Calculated properties

r2SCAN gives monoclinic hafnia (P21/c) (baddeleyite-type, a < b < c setting, β = 100°, isotropic in-plane tensile strain in (010), stress-free along the normal) (remark: past the first instability in r2SCAN) a tension-positive in-plane direct stress along [100] at the highest stress reached of 17.7 GPa, a normal stress σ acting in the plane at 90° to [100], at the highest point of the stress-strain curve (σ > 0 in tension) of 12.3 GPa, a d_min(Hf–O) at peak stress (neighbor pairs of the unstrained lattice) of 2.04 angstrom, a maximum Hf–O bond length at peak stress (bonds as defined in the unstrained crystal) of 2.53 angstrom, a minimum O–O distance at maximum stress among atoms that are neighbors in the unstrained crystal of 2.59 angstrom and a longest O–O bond length at peak stress (bonds as defined in the unstrained crystal) of 2.68 angstrom.
r2SCAN gives hexagonal tantalum nitride (P-6m2) (WC prototype, isotropic in-plane tensile strain in (10-10), out-of-plane dimension relaxed) a tension-positive in-plane direct stress along [-12-10] at the highest stress reached of 45.2 GPa, a normal stress σ acting in the plane at 90° to [-12-10], at the highest point of the stress-strain curve (σ > 0 in tension) of 71.3 GPa, a d_min(Ta–N) at peak stress (neighbor pairs of the unstrained lattice) of 2.21 angstrom and a maximum Ta–N bond length at peak stress (bonds as defined in the unstrained crystal) of 2.57 angstrom.
r2SCAN gives cubic tantalum (Im-3m) (strained along the (100) plane normal, no lateral cell relaxation) (remark: past the first instability in r2SCAN) a tension-positive in-plane direct stress along [010] at the highest stress reached of 37.2 GPa, a normal stress σ acting in the plane at 90° to [010], at the highest point of the stress-strain curve (σ > 0 in tension) of 37.2 GPa, a minimum Ta–Ta distance at maximum stress among atoms that are neighbors in the unstrained crystal of 3.3 angstrom and a longest Ta–Ta bond length at peak stress (bonds as defined in the unstrained crystal) of 4.99 angstrom.
r2SCAN predicts that cubic molybdenum (Im-3m) ((100) equi-biaxial tensile straining with free Poisson relaxation perpendicular to the plane) has a tension-positive in-plane direct stress along [010] at the highest stress reached of 30.6 GPa, a normal stress σ acting in the plane at 90° to [010], at the highest point of the stress-strain curve (σ > 0 in tension) of 30.6 GPa, a minimum Mo–Mo distance at maximum stress among atoms that are neighbors in the unstrained crystal of 2.84 angstrom and a longest Mo–Mo bond length at peak stress (bonds as defined in the unstrained crystal) of 3.42 angstrom.
r2SCAN gives cubic iridium (Fm-3m) ((100) equi-biaxial tensile straining with free Poisson relaxation perpendicular to the plane) (remark: past the first instability in r2SCAN) a tension-positive in-plane direct stress along [010] at the highest stress reached of 39.5 GPa, a normal stress σ acting in the plane at 90° to [010], at the highest point of the stress-strain curve (σ > 0 in tension) of 39.5 GPa, a minimum Ir–Ir distance at maximum stress among atoms that are neighbors in the unstrained crystal of 2.76 angstrom and a longest Ir–Ir bond length at peak stress (bonds as defined in the unstrained crystal) of 3.02 angstrom.
r2SCAN gives rhombohedral aluminum oxide (R-3c) (corundum structure, equibiaxial tensile strain in the (10-10) plane, out-of-plane stress relaxed) (remark: past the first instability in r2SCAN) a tension-positive in-plane direct stress along [-12-10] at the highest stress reached of 32.1 GPa, a normal stress σ acting in the plane at 90° to [-12-10], at the highest point of the stress-strain curve (σ > 0 in tension) of 37.0 GPa, a d_min(Al–O) at peak stress (neighbor pairs of the unstrained lattice) of 1.86 angstrom and a maximum Al–O bond length at peak stress (bonds as defined in the unstrained crystal) of 2.25 angstrom.
r2SCAN predicts that monoclinic gallium(III) oxide (C2/m) (isostructural with β-Ga2O3, b < c < a setting, β = 104°, uniaxial deformation normal to (001) without Poisson relaxation) (remark: past the first instability in r2SCAN) has a tension-positive in-plane direct stress along [010] at the highest stress reached of 4.30 GPa, a normal stress σ acting in the plane at 90° to [010], at the highest point of the stress-strain curve (σ > 0 in tension) of 11.5 GPa, a d_min(Ga–O) at peak stress (neighbor pairs of the unstrained lattice) of 1.86 angstrom and a maximum Ga–O bond length at peak stress (bonds as defined in the unstrained crystal) of 2.28 angstrom.
r2SCAN gives cubic copper (Fm-3m) ((100) equi-biaxial tensile straining with free Poisson relaxation perpendicular to the plane) a tension-positive in-plane direct stress along [010] at the highest stress reached of 3.48 GPa, a normal stress σ acting in the plane at 90° to [010], at the highest point of the stress-strain curve (σ > 0 in tension) of 3.48 GPa, a minimum Cu–Cu distance at maximum stress among atoms that are neighbors in the unstrained crystal of 2.5 angstrom and a longest Cu–Cu bond length at peak stress (bonds as defined in the unstrained crystal) of 2.65 angstrom.
r2SCAN predicts that Si (Fd-3m) (in uniaxial strain normal to (100), lateral lattice held) has a tension-positive in-plane direct stress along [010] at the highest stress reached of 4.66 GPa, a normal stress σ acting in the plane at 90° to [010], at the highest point of the stress-strain curve (σ > 0 in tension) of 4.66 GPa, a minimum Si–Si distance at maximum stress among atoms that are neighbors in the unstrained crystal of 2.61 angstrom and a longest Si–Si bond length at peak stress (bonds as defined in the unstrained crystal) of 2.61 angstrom.
r2SCAN predicts that trigonal silica (P3121) (α-quartz phase, (0001) biaxial tension with equal in-plane strains, zero out-of-plane normal stress) (remark: past the first instability in r2SCAN) has a tension-positive in-plane direct stress along [2-1-10] at the highest stress reached of 55.9 GPa, a normal stress σ acting in the plane at 90° to [2-1-10], at the highest point of the stress-strain curve (σ > 0 in tension) of 55.9 GPa, a d_min(Si–O) at peak stress (neighbor pairs of the unstrained lattice) of 1.79 angstrom and a maximum Si–O bond length at peak stress (bonds as defined in the unstrained crystal) of 1.88 angstrom.
r2SCAN gives cubic indium phosphide (F-43m) (strained along the (100) plane normal, no lateral cell relaxation) a tension-positive in-plane direct stress along [010] at the highest stress reached of 4.58 GPa, a normal stress σ acting in the plane at 90° to [010], at the highest point of the stress-strain curve (σ > 0 in tension) of 4.58 GPa, a d_min(In–P) at peak stress (neighbor pairs of the unstrained lattice) of 2.93 angstrom and a maximum In–P bond length at peak stress (bonds as defined in the unstrained crystal) of 2.93 angstrom.
r2SCAN predicts that cubic nickel monoaluminide (Pm-3m) ((110) equi-biaxial tensile straining with free Poisson relaxation perpendicular to the plane) has a tension-positive in-plane direct stress along [001] at the highest stress reached of 13.6 GPa, a normal stress σ acting in the plane at 90° to [001], at the highest point of the stress-strain curve (σ > 0 in tension) of 27.7 GPa, a minimum Ni–Ni distance at maximum stress among atoms that are neighbors in the unstrained crystal of 2.92 angstrom, a longest Ni–Ni bond length at peak stress (bonds as defined in the unstrained crystal) of 3.20 angstrom, a minimum Al–Al distance at maximum stress among atoms that are neighbors in the unstrained crystal of 2.92 angstrom and a longest Al–Al bond length at peak stress (bonds as defined in the unstrained crystal) of 3.20 angstrom.
r2SCAN gives RuAl (Pm-3m) (in biaxial tension in (100), equal strains in the plane, free along its normal) (remark: run without spin, though a magnetic state lies lower at the highest stress; past the first instability in r2SCAN) a tension-positive in-plane direct stress along [010] at the highest stress reached of 33.4 GPa, a normal stress σ acting in the plane at 90° to [010], at the highest point of the stress-strain curve (σ > 0 in tension) of 33.4 GPa, a minimum Ru–Ru distance at maximum stress among atoms that are neighbors in the unstrained crystal of 2.7 angstrom, a longest Ru–Ru bond length at peak stress (bonds as defined in the unstrained crystal) of 3.46 angstrom, a minimum Al–Al distance at maximum stress among atoms that are neighbors in the unstrained crystal of 2.7 angstrom and a longest Al–Al bond length at peak stress (bonds as defined in the unstrained crystal) of 3.46 angstrom.
r2SCAN gives cubic cobalt disilicide (Fm-3m) (CaF2-type, (110) biaxial tension, equal in-plane strains, zero out-of-plane normal stress) (remark: past the first instability in r2SCAN) a tension-positive in-plane direct stress along [001] at the highest stress reached of 22.7 GPa, a normal stress σ acting in the plane at 90° to [001], at the highest point of the stress-strain curve (σ > 0 in tension) of 23.0 GPa, a minimum Si–Si distance at maximum stress among atoms that are neighbors in the unstrained crystal of 2.58 angstrom, a longest Si–Si bond length at peak stress (bonds as defined in the unstrained crystal) of 3.46 angstrom, a d_min(Co–Si) at peak stress (neighbor pairs of the unstrained lattice) of 2.35 angstrom and a maximum Co–Si bond length at peak stress (bonds as defined in the unstrained crystal) of 2.50 angstrom.
r2SCAN gives rhombohedral lithium tantalate (R3c) (LiNbO3 prototype, uniaxial deformation normal to the (11-20) plane, zero transverse strain) a tension-positive in-plane direct stress along [1-100] at the highest stress reached of 1.57 GPa, a normal stress σ acting in the plane at 90° to [1-100], at the highest point of the stress-strain curve (σ > 0 in tension) of 3.46 GPa, a d_min(Li–O) at peak stress (neighbor pairs of the unstrained lattice) of 2.1 angstrom, a maximum Li–O bond length at peak stress (bonds as defined in the unstrained crystal) of 2.52 angstrom, a d_min(Ta–O) at peak stress (neighbor pairs of the unstrained lattice) of 1.9 angstrom and a maximum Ta–O bond length at peak stress (bonds as defined in the unstrained crystal) of 2.20 angstrom.